First-principles data

Task: estimate the r²SCAN result for YRhGa (space group Pnma).
Answer: elastic modulus c<sub>44</sub> 55.2 GPa, elastic modulus c<sub>55</sub> 32.6 GPa and elastic modulus c<sub>66</sub> 11.5 GPa

Q: What does r²SCAN give for monoclinic GaRuO<sub>4</sub> (space group P2<sub>1</sub>/c, no. 14)?
A: The elastic modulus c<sub>46</sub> is -39.4 GPa.

Task: estimate the r2SCAN+rVV10 result for monoclinic C<sub>10</sub>H<sub>8</sub>Cl<sub>2</sub>HgN<sub>2</sub>S<sub>2</sub> (space group C2/c, no. 15).
Answer: elastic modulus c<sub>11</sub> 22.2 GPa, elastic modulus c<sub>12</sub> 4.5 GPa, elastic modulus c<sub>13</sub> 6.2 GPa, elastic modulus c<sub>22</sub> 15.4 GPa, elastic modulus c<sub>23</sub> 12.6 GPa and elastic modulus c<sub>33</sub> 22.4 GPa

Q: What does r2SCAN+rVV10 give for orthorhombic Cd<sub>2</sub>ZnTe<sub>2</sub>Se (space group Cmc2<sub>1</sub>, no. 36)?
A: The elastic modulus c<sub>11</sub> is 74.4 GPa, the elastic modulus c<sub>12</sub> is 41.1 GPa, the elastic modulus c<sub>13</sub> is 32.6 GPa, the elastic modulus c<sub>22</sub> is 73.1 GPa, the elastic modulus c<sub>23</sub> is 31.8 GPa and the elastic modulus c<sub>33</sub> is 85.2 GPa.

Task: estimate the r²SCAN result for orthorhombic Ti<sub>4</sub>Mn<sub>3</sub>Rh (space group Pmmm, no. 47).
Answer: elastic modulus c<sub>11</sub> 251 GPa, elastic modulus c<sub>12</sub> 73.2 GPa, elastic modulus c<sub>13</sub> 66.8 GPa, elastic modulus c<sub>22</sub> 238 GPa, elastic modulus c<sub>23</sub> 105 GPa and elastic modulus c<sub>33</sub> 193 GPa

Q: What does r²SCAN give for orthorhombic BaAuSeF (space group Cmme, no. 67)?
A: The elastic modulus c<sub>44</sub> is 38.4 GPa, the elastic modulus c<sub>55</sub> is 11.7 GPa and the elastic modulus c<sub>66</sub> is 21.9 GPa.

Task: estimate the r²SCAN result for tetragonal NaBrF<sub>4</sub> (sodium tetrafluorobromate) (space group I4/mcm, no. 140).
Answer: elastic modulus c<sub>11</sub> 44.2 GPa, elastic modulus c<sub>12</sub> 30.5 GPa, elastic modulus c<sub>13</sub> 22.5 GPa, elastic modulus c<sub>33</sub> 67.2 GPa, elastic modulus c<sub>44</sub> 21.0 GPa and elastic modulus c<sub>66</sub> 25.7 GPa

Task: estimate the r²SCAN result for trigonal LaGa(PO<sub>4</sub>)<sub>2</sub> (space group P-3, no. 147).
Answer: elastic modulus c<sub>11</sub> 132 GPa, elastic modulus c<sub>12</sub> 9.5 GPa, elastic modulus c<sub>13</sub> 59.7 GPa, elastic modulus c<sub>33</sub> 196 GPa, elastic modulus c<sub>44</sub> 65.4 GPa and elastic modulus c<sub>14</sub> 9.6 GPa

Task: estimate the r²SCAN result for ZrTi2Ni9 (space group R-3m).
Answer: elastic modulus c<sub>11</sub> 342 GPa, elastic modulus c<sub>12</sub> 140 GPa, elastic modulus c<sub>13</sub> 124 GPa, elastic modulus c<sub>33</sub> 375 GPa, elastic modulus c<sub>44</sub> 79.0 GPa and elastic modulus c<sub>14</sub> -5.5 GPa

Task: estimate the r2SCAN+U result for tetragonal NaFeO<sub>2</sub> (sodium ferrite) (space group P4<sub>1</sub>2<sub>1</sub>2, no. 92).
Answer: elastic modulus c<sub>11</sub> 75.3 GPa, elastic modulus c<sub>12</sub> 57.9 GPa, elastic modulus c<sub>13</sub> 75.9 GPa, elastic modulus c<sub>33</sub> 136 GPa, elastic modulus c<sub>44</sub> 37.6 GPa and elastic modulus c<sub>66</sub> 31.7 GPa

Task: estimate the r²SCAN result for B2 ScCu (space group Pm-3m, no. 221).
Answer: elastic modulus c<sub>11</sub> 144 GPa, elastic modulus c<sub>12</sub> 72.3 GPa and elastic modulus c<sub>44</sub> 51.7 GPa

Task: estimate the r²SCAN result for NiP4 (space group P21/c).
Answer: elastic modulus c<sub>11</sub> 201 GPa, elastic modulus c<sub>12</sub> 59.7 GPa, elastic modulus c<sub>13</sub> 62.0 GPa, elastic modulus c<sub>22</sub> 181 GPa, elastic modulus c<sub>23</sub> 66.7 GPa and elastic modulus c<sub>33</sub> 151 GPa

Q: What does r²SCAN give for monoclinic Zn<sub>3</sub>(AsO<sub>4</sub>)<sub>2</sub> (zinc arsenate) (space group C2/c, no. 15)?
A: The elastic modulus c<sub>44</sub> is 33.9 GPa, the elastic modulus c<sub>55</sub> is 15.8 GPa, the elastic modulus c<sub>66</sub> is 25.0 GPa, the elastic modulus c<sub>15</sub> is -8.8 GPa, the elastic modulus c<sub>25</sub> is -7.5 GPa and the elastic modulus c<sub>35</sub> is 1.8 GPa.

Q: What does r2SCAN+U give for orthorhombic MgFeScO<sub>4</sub> (space group Imma, no. 74)?
A: The elastic modulus c<sub>11</sub> is 275 GPa, the elastic modulus c<sub>12</sub> is 99.8 GPa, the elastic modulus c<sub>13</sub> is 130 GPa, the elastic modulus c<sub>22</sub> is 314 GPa, the elastic modulus c<sub>23</sub> is 129 GPa and the elastic modulus c<sub>33</sub> is 256 GPa.

Q: What does r²SCAN give for YScS2 (space group R-3m)?
A: The elastic modulus c<sub>11</sub> is 168 GPa, the elastic modulus c<sub>12</sub> is 54.9 GPa, the elastic modulus c<sub>13</sub> is 82.6 GPa, the elastic modulus c<sub>33</sub> is 144 GPa, the elastic modulus c<sub>44</sub> is 82.1 GPa and the elastic modulus c<sub>14</sub> is 35.0 GPa.

Q: What does r2SCAN+rVV10 give for monoclinic BaBi<sub>2</sub>S<sub>4</sub> (space group Cc, no. 9)?
A: The elastic modulus c<sub>44</sub> is 14.8 GPa, the elastic modulus c<sub>55</sub> is 14.2 GPa, the elastic modulus c<sub>66</sub> is 15.4 GPa, the elastic modulus c<sub>15</sub> is 0.3 GPa, the elastic modulus c<sub>25</sub> is 3.0 GPa and the elastic modulus c<sub>35</sub> is 3.7 GPa.